Simulation summary

Task: estimate the r²SCAN result for the 24 Ga atoms in amorphous ternary oxide containing indium and gallium in a mole ratio of 2 to 1 (pristine structure from quench run 5) (remark: not checked against measurements; a learned potential made the glass).
Answer: initial-state contribution to the gallium 1s binding-energy shift, averaged over the 10 atoms bonded to 4 O and referenced to the average of all gallium atoms 0.15 eV and initial-state contribution to the gallium 1s binding-energy shift, averaged over the 13 atoms bonded to 5 O and referenced to the average of all gallium atoms -0.08 eV

Task: estimate the r²SCAN result for the 48 Ga atoms in amorphous ternary oxide containing indium and gallium in a mole ratio of 1 to 2 (pristine structure from quench run 6) (remark: not checked against measurements; a learned potential made the glass).
Answer: initial-state contribution to the gallium 1s binding-energy shift, averaged over the 33 atoms bonded to 4 O and referenced to the average of all gallium atoms 0.04 eV and initial-state contribution to the gallium 1s binding-energy shift, averaged over the 14 atoms bonded to 5 O and referenced to the average of all gallium atoms -0.07 eV

Q: What does r²SCAN give for the 48 Ga atoms in amorphous mixed oxide of indium, gallium and zinc in the atomic proportions 1:4:1 (pristine structure from quench run 8) (remark: not checked against measurements; a learned potential made the glass)?
A: The initial-state contribution to the gallium 1s binding-energy shift, averaged over the 30 atoms bonded to 4 O and referenced to the average of all gallium atoms is 0.02 eV, the initial-state contribution to the gallium 1s binding-energy shift, averaged over the 14 atoms bonded to 5 O and referenced to the average of all gallium atoms is -0.06 eV and the initial-state contribution to the gallium 1s binding-energy shift, averaged over the 4 atoms bonded to 6 O and referenced to the average of all gallium atoms is 0.05 eV.